formula	functional	relative energy E_rel vs. form 1 of the C2221 structure [meV/atom]
alpha-PbSnF4	rev-vdW-DF2	-16.96